Simulation summary

r2SCAN+rVV10 run on a shorted capacitor of polar (Pca21) HfO2 (111) between Ru(0001) electrodes, 6 cation planes thick, hcp Ru strained to fit the film, abrupt single-domain model, polarization counted from cubic fluorite, polarized from bottom to top, with one O vacancy just above cation plane 4 from the bottom (by its place in the cubic fluorite), on a site that is fourfold in the bulk, one per 45 Å², neutral cell, planes counted from the interface that the polarization points away from (remark: not checked against measurements) finished: out-of-plane polar shift between the cation and anion sublattices at cation layer 1 = 0.15 Å, out-of-plane polar shift between the cation and anion sublattices at cation layer 2 = 0.18 Å, out-of-plane polar shift between the cation and anion sublattices at cation layer 3 = 0.18 Å, out-of-plane polar shift between the cation and anion sublattices at cation layer 4 = 0.18 Å, out-of-plane polar shift between the cation and anion sublattices at cation layer 5 = 0.19 Å, out-of-plane polar shift between the cation and anion sublattices at cation layer 6 = 0.24 Å